We ran hybrid DFT (HSE06) on SbTeBr (space group P3m1) and found that its calculated band gap E_g is 1.28 eV. We ran hybrid DFT (HSE06) on Ba3Fe2O6 (space group P21/c) and found that its calculated band gap E_g is 4.45 eV. When Li2SbS3 (space group P-1) is calculated with hybrid DFT (HSE06), the calculated band gap E_g is 2.60 eV. We ran DFT (r2SCAN) on Ti8O13 (space group R-3) and found that its calculated band gap E_g is 0.19 eV. We ran hybrid DFT (HSE06) on Ba(O2)2 (space group C2/c) and found that its calculated band gap E_g is 0.22 eV. When Li2CeMnO4 (space group I-4m2) is calculated with r2SCAN+U, the calculated band gap E_g is 1.57 eV. When BaLaF5 (space group P21/m) is calculated with hybrid DFT (HSE06), the calculated band gap E_g is 9.23 eV. We ran hybrid DFT (HSE06) on LiSb3O4Cl2 (space group Amm2) and found that its calculated band gap E_g is 2.90 eV. We ran DFT (r2SCAN) on ZrTiSb (space group I4/mmm) and found that its calculated band gap E_g is 0.00 eV. When hexagonal GeSb4Te7 is calculated with hybrid DFT (HSE06), the calculated band gap E_g is 0.50 eV. Measurements on GeSb4Te7 (amorphous) find an optical gap of 0.5 eV (film, optical transmission). We ran rev-vdW-DF2 on HfSb (space group Cmcm) and found that its calculated band gap E_g is 0.00 eV. When SbAsSe3 (space group Pnma) is calculated with G0W0 with spin-orbit coupling, the calculated band gap E_g is 0.97 eV. We ran r2SCAN+rVV10 on K2NaCl3 (space group P-3m1) and found that its calculated band gap E_g is 5.76 eV. We ran GW (G₀W₀@HSE06) on Pr2SnSi2Se8 (space group Cc) (remark: 4f levels left out) and found that its calculated band gap E_g is 2.94 eV. We ran hybrid DFT (HSE06) on MgBeSi2P4 (space group I-4) and found that its calculated band gap E_g is 1.96 eV. We ran r2SCAN+rVV10 on La3SbN2 (space group Pmmn) and found that its calculated band gap E_g is 0.07 eV.